- PrAlO3 [R-3c]: PBE0 heat of formation -3.4 eV/atom